Computed values

In1 O1 (I4/mmm), O 1s core electrons by HSE -> core-level binding energy referenced to the VBM 527.78 eV
BiMnO3 (Pnma), at 300 K by r2SCAN+U -> phonon frequency at which cumulative κ_lat reaches 50% of the total 59 1/cm, phonon frequency at which cumulative κ_lat reaches 90% of the total 369 1/cm